First-principles data

Within DFT-r2SCAN, tetragonal V5GeSi2 (I4/mcm, No. 140) is found to have a ρ_calc of 6.01 g/cm³, an energy relative to the most stable decomposition products of 33 meV per atom, a cohesive energy of 5.10 eV atom⁻¹ and a total density of states (TDOS) at EF of 0.54 per eV per atom.